Mg2HfGa5 (space group I4/mmm), (100) surface, 10.0 Å film by HISS -> computed energy band gap 0.0 eV